Computed values

We ran r²SCAN on the Ag-N pair (Ag on Cu's site and interstitial N) in copper [Fm3̄m, #225] (4.03 Å pair in a 108-site cell, 1 host atom common to both first shells, N–Cu coordination number 6) (remark: not checked against measurements) and found that its E_b (positive if bound) is 0.009 eV.